Formula	Space group	System	Theory	Remark	Result
W	No. 229	isolated [110] wire in vacuum, 0.8 nm in diameter,, periodic cell of 14 atoms, current parallel to the wire at 300 K, weighted by atomic-sphere projections	r2SCAN	magnetic here, unlike the bulk, perhaps spuriously; functionals differ widely on its moments; another spin state competes; the k-mesh may miscount a channel	proportion of the total ballistic conductance G_bal on atoms with reduced coordination 96.0 %
diffusion of the Cu vacancy along the coincidence interface of Al-terminated θ-CuAl2(001) with TiN(001)	-	1:4 surface unit cells, twist angle 0°, in-plane strain in TiN of 0.3% and 0.3%	PBEsol	the same calculation in r2SCAN missed its lab check; an idealized interface	ΔE_seg (reference: same defect in bulk CuAl2, negative = segregation favored) 0.07 eV